We ran DFT-r2SCAN on an O atom (bonded to 1 In, 1 Ga and 1 Zn at 1.85 to 2.08 Å) in amorphous indium gallium zinc oxide with an atomic ratio of In:Ga:Zn = 4:2:3 (quenched structure 2, no defects) (remark: such values missed their lab check; a learned potential made the glass) and found that its ¹⁷O C_Q is 4.09 MHz and its EFG asymmetry parameter η is 0.66.
We ran DFT-r2SCAN on an O atom (bonded to 4 Ga; 2.92 Å from the defect) at interstitial H (charge -1; as H on metal; nearest metals Ga at 1.5 Å, Ga at 2.9 Å, Ga at 2.9 Å, Ga at 3.0 Å and Ga at 3.0 Å) in amorphous Ga2O3 (remark: such values missed their lab check; a learned potential made the glass; usually not the lowest form at this charge; includes a lasting rearrangement of the glass) and found that its ¹⁷O C_Q is 3.13 MHz and its EFG asymmetry parameter η is 0.85.